| compound | symmetry | system | theory | remark | substitution energy E_sub [eV] |
|---|---|---|---|---|---|
| molybdenum aluminum boride MoAlB | #15 | Al-site Zn, on 1 of 10 sublattice sites | vdW-DF-C09 | doubtful: it includes the strain energy of another functional's geometry | 0.1 |